Within r2SCAN+rVV10 shifted to the HSE06 gap, Sr3(SH)4S (space group P-3m1) is found to have an energy at which direct absorption first reaches 1 per micrometre of 4.54 eV, a calculated absorption onset energy minus bandgap of 0.41 eV, an energy at which direct absorption first reaches 10 per micrometre of 4.70 eV, a 589 nm absorption coefficient due to k-conserving transitions of 0.00 per μm and a photovoltaic efficiency limit of a 0.5 μm film from direct optical transitions of 0.0 %.